First-principles data

When the gas-phase abstraction pathway from Ga(C₂H₅)₃ + Br to Ga(C₂H₄)(C₂H₅)₂ + HBr is calculated with ωB97X-D3(BJ), the reaction entropy at 298 K and 1 bar is 21.4 J/(mol K) and the zero-point contribution to the reaction enthalpy is -15.5 kJ/mol.

We ran ωB97X-D3(BJ) on the vapor-phase protolysis WOF₄ + CH₃CH(CH₃)OH -> WO(CH₃CH(CH₃)O)F₃ + HF and found that its reaction entropy at 298 K and 1 bar is -26.3 J/(mol K) and its zero-point contribution to the reaction enthalpy is -6.2 kJ/mol.